surface reaction cyclo[C(C(CH)(CH3))CHCHC(CH3)(O)CHCH](a) → cyclo[C(C(CH)(CH3))CCHC(CH3)(O)CHCH](a) + H(a) on the Ru(10-11) facet
functional: harmonic transition-state theory on optB88-vdW//rev-vdW-DF2
remark: the same calculation in rev-vdW-DF2 missed its lab check on barriers
200 °C forward rate constant, log10(k/s⁻¹): 9.7
300 °C forward rate constant, log10(k/s⁻¹): 10.3
400 °C forward rate constant, log10(k/s⁻¹): 10.7
log10 of the reverse rate constant in s⁻¹ at 300 °C, per site at unit coverages: 6.4

heavily oxygen-doped 3C-SiC (F-43m, doping concentration 1.5×10²¹ cm⁻³, 3.12% Si-site substitution), periodic array of neutral dopants, at the undoped r2SCAN lattice, site symmetry mm2, no spin-orbit coupling
functional: TASK on r2SCAN geometries
remark: not checked against measurements; other states lie between the host-like edges
calculated dopant-induced band-gap change ΔEg between host-derived band edges: 0.193 eV

amorphous oxide of In and Zn in the atomic ratio 2:1, In atom (bonded to 5 O at 2.07 to 2.39 Å), defect-free, quenched sample 5
functional: LAK on r2SCAN geometries
remark: such values missed their lab check, which had only other elements; a learned potential made the glass
C_Q (e²qQ/h) of ¹¹⁵In: 142 MHz

gaseous AsH2, name: arsenic dihydride
functional: binary-encounter-Bethe (BEB) theory on G0W0 levels//ωB97X-D3(BJ)
remark: not checked against measurements
rate coefficient for ionization by electron impact (Maxwell–Boltzmann distribution, k_BT_e = 2 eV): 2.3e-16 m³/s
rate coefficient for ionization by electron impact (Maxwell–Boltzmann distribution, k_BT_e = 3 eV): 1.7e-15 m³/s
rate coefficient for ionization by electron impact (Maxwell–Boltzmann distribution, k_BT_e = 5 eV): 1e-14 m³/s
rate coefficient for ionization by electron impact (Maxwell–Boltzmann distribution, k_BT_e = 10 eV): 4.5e-14 m³/s

magnesium and germanium co-doped zinc blende GaN, 4.17 at.% Mg and 4.17 at.% Ge on the cation sublattice, stress-free, one quasi-random Ga44Mg2Ge2N48 cell
functional: r2SCAN+rVV10
Ga effective coordination number: 4.0
mean bond length at Ga sites: 1.944 Å
Ge effective coordination number: 4.0
mean bond length at Ge sites: 1.878 Å
Mg effective coordination number: 4.0
mean bond length at Mg sites: 2.029 Å

ZnO (P6_3mc, hexagonal), wurtzite structure, in compression along [10-10], other stresses relaxed
functional: r²SCAN
lowest elastic wave modulus when strained 14% in compression: 5.4 GPa

α-cristobalite SiO2(101) slab bearing 4.9 single silanols (≡Si-OH) per square nanometer of surface, band of the Hf-O stretch of OH bonded to Hf (mixed with the Hf-O stretch of O bonded to Hf and Si; the lower in wavenumber of 2 such; one mode per cell) at the reacting site after the step Hf-O-H* + SiH(NMe2)3 → Hf-O-SiH(NMe2)2* + HNMe2 (earlier: HfCl4 binds at O-H and loses Cl as HCl, then H2O replaces the grafted group's Cl with OH, releasing HCl (three times)), 1.6 nm² cell
functional: GGA-PBEsol
remark: not checked against measurements; the product may have lower forms; less sure, as it couples to atoms that were held
integrated IR absorption intensity per cell, polarised along the surface normal: 28 km/mol

amorphous oxide of Ga and Zn in the atomic ratio 5:1, O atom (bonded to 4 Ga at 1.88 to 2.21 Å), defect-free, quenched sample 5
functional: r2SCAN with semicore states
remark: such values missed their lab check; a learned potential made the glass
oxygen-17 quadrupolar coupling C_Q: 2.85 MHz

ScAl7N8 (Cm, monoclinic), Ir_Sc defect, an ordered alloy
functional: DD-RSH-CAM
remark: a charge may not be stable; the carriers may be the host's own
most positive thermodynamically stable charge state: 3 e

planar-constrained hexagonal h-GaN with 33.3% of the cations replaced by Gd, clamped to the wurtzite phase's (0001) plane at 0% biaxial strain, one quasi-random Ga32Gd16N48 cell
functional: DFT-LDA
remark: not checked against measurements
relative energy with respect to the wurtzite film: 349.9 meV per formula unit

AlAs (F-43m) with Si on 6.25% of the Al sites (1.4×10²¹ cm⁻³), periodic array of neutral dopants, at the undoped r2SCAN lattice, no spin-orbit coupling
functional: LAK on r2SCAN geometries
remark: not checked against measurements; the Fermi level is uncertain
penetration of the Fermi level into the conduction band: 0.353 eV

alpha-Al2O3 (R-3c), N on O's site next to Zn on Al's site, in its lowest form at each charge
functional: DD-r2SCAN
remark: not checked against measurements
relaxation volume in charge state 0: 7.8 Å3

conversion of gaseous TiI4 + SiCl4 + 4 H2 into solid TiSi and gaseous 4 HCl + 4 HI
functional: optB88-vdW//rev-vdW-DF2
remark: this method missed its lab check, putting depositions too far uphill
electronic energy change of the reaction, ΔE: 6.41 eV
reaction free energy at 200 °C with each gas at 1 bar: 4.83 eV
reaction free energy at 300 °C with each gas at 1 bar: 4.52 eV
reaction free energy at 400 °C with each gas at 1 bar: 4.21 eV

cation-codoped polar orthorhombic HfO2 containing Sr (6.25% of cation sites) and W (6.25% of cation sites), stress-free, one quasi-random Hf28Sr2W2O64 cell
functional: r²SCAN
remark: not checked against measurements
a: 5.269 Å
cell parameter b: 5.064 Å
unit-cell edge c: 5.092 Å

hydroxylated anatase TiO2(001) at a terminal OH coverage of 4.7 nm⁻², C atom (bonded to H, O and C, and to O of the surface) of intact adsorbed butanal, coverage 0.78 per nm²
functional: r2SCAN ΔSCF on r2SCAN+rVV10 geometries
remark: the real surface's full reconstruction is left out; at best metastable, as a reacted form is lower; a bond of the surface opens
C 1s binding energy (referenced to the vacuum level of the adsorbate-free surface, calibrated to one measured line): 293.69 eV

interstitial oxygen near the interface between amorphous HfO2 and the underlying amorphous InGa3Zn2O8, 3.1 Å into the amorphous HfO2 from interface 1, bonded to 1 Hf + 2 O at charge +2, bonded to 4 Hf at charge -2
functional: r²SCAN
remark: one site in one model; includes a wider rearrangement of the stack; the defect moves or rebonds away from this site; not converged with the cell's size; its depth differs with its charge; the same calculation in HSE06 missed its lab check
effective correlation energy U for defect charge q = 0: 0.40 eV
effective correlation energy U for defect charge q = -1: -0.12 eV